Simulation summary

At the r2SCAN+rVV10//rev-vdW-DF2 level, NO adsorbed on Si-terminated ZrSi2(021) (axes c < a < b) (remark: the same calculation in rev-vdW-DF2 missed its lab check; the surface itself rearranges) shows an adsorption energy E_ads (negative = bound) of -2.88 eV and a formation energy taking NH₃(g), H₂O(g) and H₂(g) as reference states of 1.58 eV.